Simulation summary

We ran harmonic transition-state theory on RPBE//rev-vdW-DF2 on *SiHF3 → *SiHF2 + *F over Rh(211) (remark: it probably has a faster way to split; DFT didn't follow the whole path) and found that its log10(k_rev/s⁻¹) at 300 °C, per site at unit coverages is 8.4 and its log10 of the reactive sticking coefficient at 300 °C is -12.1.
When the reaction CH3NH2* → CH3* + NH2* on Al-terminated RuAl(100) is calculated with harmonic transition-state theory on optB88-vdW//rev-vdW-DF2 (remark: the same calculation in rev-vdW-DF2 missed its lab check on barriers), the log10(k_rev/s⁻¹) at 300 °C, per site at unit coverages is -11.1 and the log10 of the reactive sticking coefficient at 300 °C is -7.7.
We ran harmonic transition-state theory on RPBE//rev-vdW-DF2 on the reaction MoCp2Cl* + Al(CH3)3Cl* → Mo(CH3)Cp2Cl* + Al(CH3)2Cl* on Mo(110) (remark: close to its periodic image, so may depend on the cell's size; the barrier may be far too high, as the path may not begin at the reactant's lowest pose; only an estimate, as no saddle converged) and found that its log10(k_rev/s⁻¹) at 300 °C, per site at unit coverages is -14.2.
We ran harmonic transition-state theory on r2SCAN+rVV10//rev-vdW-DF2 on the reaction SiH(CH3)2* → SiHCH3* + CH3* on Ru(0001) (remark: the same calculation in rev-vdW-DF2 missed its lab check on barriers; a bond is so stretched that an adsorbate may be little more than its pieces) and found that its log10(k_rev/s⁻¹) at 300 °C, per site at unit coverages is 4.0.
We ran harmonic transition-state theory on optB88-vdW//rev-vdW-DF2 on Al(CH3CH(CH2)CH3)2I* → Al(CH3CH(CH2)CH3)I* + CH3CH(CH2)CH3* on the Al/Sc-terminated Al3Sc(111) surface (remark: the same calculation in rev-vdW-DF2 missed its lab check on barriers) and found that its log10(k_rev/s⁻¹) at 300 °C, per site at unit coverages is 6.2 and its log10 of the reactive sticking coefficient at 300 °C is 0.0.
We ran harmonic transition-state theory on RPBE//rev-vdW-DF2 on the elementary step SiHF3* + * → SiF3* + H* on C54-TiSi2(111) with Si termination (remark: DFT didn't follow the whole path) and found that its log10(k_rev/s⁻¹) at 300 °C, per site at unit coverages is 5.3 and its log10 of the reactive sticking coefficient at 300 °C is -9.9.
When the reaction cyclo[C(CH2CH3)(SiI)CHCHCHCH]* → (EtCp)* + SiI* on Si-terminated IrSi(011) (axes b < a < c) is calculated with harmonic transition-state theory on RPBE//rev-vdW-DF2 (remark: an adsorbate has partly split), the log10(k_rev/s⁻¹) at 300 °C, per site at unit coverages is 3.1.
When the reaction C6H6* → cyclo[CCHCHCHCHCH]* + H* on Si-terminated TiSi(210) (axes b < c < a) is calculated with harmonic transition-state theory on RPBE//rev-vdW-DF2, the log10(k_rev/s⁻¹) at 300 °C, per site at unit coverages is 9.5 and the log10 of the reactive sticking coefficient at 300 °C is -13.3.
When SiI(CH3)3(a) → SiI(CH3)2(a) + CH3(a) on the copper (111) surface is calculated with harmonic transition-state theory on RPBE//rev-vdW-DF2 (remark: an adsorbate has partly split; only an estimate, as no saddle converged), the log10(k_rev/s⁻¹) at 300 °C, per site at unit coverages is 5.4.
When CO(ads) → C(ads) + O(ads) over Si-terminated TaSi2 (10-12) is calculated with harmonic transition-state theory on r2SCAN+rVV10//rev-vdW-DF2 (remark: the same calculation in rev-vdW-DF2 missed its lab check on barriers; the surface itself rearranges), the log10(k_rev/s⁻¹) at 300 °C, per site at unit coverages is -5.5.
We ran harmonic transition-state theory on RPBE//rev-vdW-DF2 on the step Cu(CH3NC(CH3)NCH2)* → Cu* + CH3NC(CH3)NCH2* on the Al-terminated θ-CuAl2(001) surface (remark: the surface itself rearranges; no saddle, as the path falls straight to the products) and found that its log10(k_rev/s⁻¹) at 300 °C, per site at unit coverages is 8.1.
When the surface reaction SiI2N(CH3)2(a) → SiIN(CH3)2(a) + I(a) on the Si termination of hexagonal MoSi2(10-11) is calculated with harmonic transition-state theory on RPBE//rev-vdW-DF2 (remark: the surface itself rearranges), the log10(k_rev/s⁻¹) at 300 °C, per site at unit coverages is 5.3.